With PBEsol+DMFT, we obtain for Zn2CrSe4 [P-42m] a largest long-lived d-shell local moment in the paramagnetic state of 2.201 Bohr magnetons and a largest instantaneous d-shell moment m_inst of 2.679 Bohr magnetons. With PBEsol+DMFT, we obtain for B20 manganese monosilicide (external pressure of 5 GPa) a largest long-lived d-shell local moment in the paramagnetic state of 0.573 Bohr magnetons, a largest instantaneous d-shell moment m_inst of 1.914 Bohr magnetons and a ratio of the quasiparticle effective mass to the band mass of 1.714. Calculations on NbMoInC [P-3m1] with PBEsol+DMFT yield a largest long-lived d-shell local moment in the paramagnetic state of 0.102 Bohr magnetons, a largest instantaneous d-shell moment m_inst of 1.755 Bohr magnetons and a ratio of the quasiparticle effective mass to the band mass of 1.092. Calculations on VSn2S4Se2 [C2/m] (lattice fixed to that of TaSn2S4Se2) with PBEsol+DMFT yield a largest long-lived d-shell local moment in the paramagnetic state of 1.196 Bohr magnetons, a largest instantaneous d-shell moment m_inst of 2.004 Bohr magnetons and a ratio of the quasiparticle effective mass to the band mass of 1.996. With PBEsol+DMFT, we obtain for MoPO5 [C2/c] (external pressure of 4 GPa) a largest long-lived d-shell local moment in the paramagnetic state of 0.742 Bohr magnetons, a largest instantaneous d-shell moment m_inst of 1.675 Bohr magnetons and a ratio of the quasiparticle effective mass to the band mass of 1.908. Calculations on MnCo [Pm-3m] (+1.5% [001] uniaxial strain) with PBEsol+DMFT yield a largest long-lived d-shell local moment in the paramagnetic state of 3.129 Bohr magnetons and a largest instantaneous d-shell moment m_inst of 3.386 Bohr magnetons. With PBEsol+DMFT, we obtain for Pr2Ru2Al2C [C2/m] a largest long-lived d-shell local moment in the paramagnetic state of 0.048 Bohr magnetons, a largest instantaneous d-shell moment m_inst of 1.478 Bohr magnetons and a ratio of the quasiparticle effective mass to the band mass of 1.042. With PBEsol+DMFT, we obtain for Ti5Fe4Ir [P4/mmm] a largest long-lived d-shell local moment in the paramagnetic state of 0.400 Bohr magnetons, a largest instantaneous d-shell moment m_inst of 1.731 Bohr magnetons and a ratio of the quasiparticle effective mass to the band mass of 1.470.